Simulation summary

Cd3Be3S5Se in #156, neutral V_S (site 3 of 5), 36 atoms per supercell / r2SCAN / mean outward shift of the defect site's first shell of neighbours: 0.289 Å / largest shift of a host atom: 1.667 Å
Hf2Nb3CN4 in Immm / PBE / volume: 11.3 Å³/atom
Sc3AlN4 in #11, (010)-oriented surface, 4.6-Å-thick slab / PBEsol / calculated band gap: 1.14 eV
WMoN in #160, (11-20)-oriented surface, 5.7-Å-thick slab / PBEsol / mean distance to the nearest neighbour: 2.009 Å / distance between the film's outermost nuclei: 4.409 Å / shortest distance between two atoms: 1.952 Å